Formula & Space group & Functional & Magnetic moment [μB/atom] \\
\hline
KTaMoO₆ & P3 & r2SCAN & 0.00 \\
CsHgGaTe₃ & C2/c & r2SCAN & 0.00 \\
Zn3SeS2 & Cmc21 & r2SCAN & 0.00 \\
Cs₆K₄Pd₃Pt₂C₁₀ & P1 & r2SCAN & 0.00 \\
Ba2La2TiTa2O12 & R-3 & r2SCAN & 0.00 \\
Cu₁₁CoIn₄S₁₆ & P4̄ & r2SCAN+rVV10 & 0.00 \\
CdBeSi₂N₄ & Pmn2₁ & r2SCAN+rVV10 & 0.00 \\
K₃Ni₂SbO₆ & P6₃22 & r2SCAN+U & 0.00 \\
BiIn₂Se₄ & Imma & r2SCAN+rVV10 & 0.00 \\
TiNbO3N & Imm2 & r2SCAN & 0.00 \\
Si₃C & P4̄m2 & r2SCAN+rVV10 & 0.00 \\
Sr6V5C5F12 & P-4m2 & r2SCAN & 0.00 \\
K2TiOS2 & P21/c & r2SCAN+rVV10 & 0.00 \\
Zr₆N₅ & C2/m & r2SCAN & 0.00 \\
MgZnSc3SbS8 & R3m & HSE06 & 0.00 \\
Au₃Si₄P₄H & R3m & PBEsol & 0.00 \\